C7H5CuN5O3 [P-1] by r2SCAN+rVV10 → second-order elastic constant C44 10.5 GPa, second-order elastic constant C55 14.1 GPa, second-order elastic constant C66 17.1 GPa, second-order elastic constant C14 -4.7 GPa, second-order elastic constant C15 -12.8 GPa, second-order elastic constant C16 2.2 GPa
V5Mo2Al [I4/mmm] by DFT (r2SCAN) → real permittivity ε′ at 633 nm -0.74, imaginary part of the dielectric constant at a wavelength of 633 nm 24